Q: What does DFT (PBEsol) give for interstitial hydrogen in an m-HfO₂(001) stack contacted on both sides by TiN(111) electrodes (0.9 Å from the electrode's outer plane at interface 1, 6.3×10¹³ per cm²) (remark: one site in one model)?
A: The defect-to-electrode electron transfer (Bader charge analysis) is -0.46 and the Bader partial charge of H is -0.64 e.